Simulation summary

Cr3MoFeCoB4 [Pm] by PBE -> mean distance from Mo to its 6 nearest neighbours 2.287 Å, mean distance from Cr to its 6 nearest neighbours 2.214 Å